According to r2SCAN molecular dynamics, the recoil ejection of O from the surface of initially bare Al(111), then modified (added O: 14.5 per nm²) (kick along the outward normal to the O atom, which has 3 O-Al bonds to the surface and is outermost, 0.83 nm² cell at 0 K, one trajectory after a recoil of 11.43 eV) has a gain in potential energy (at 56.41 fs) of 9.19 eV.